Simulation summary

With r²SCAN, we obtain for the Ta-Rh-Cu compound TaRhCu2 (space group I-4m2, tetragonal) an optical dielectric constant (real part, 633 nm) of 9.5 and an optical dielectric constant (imaginary part, 633 nm) of 24.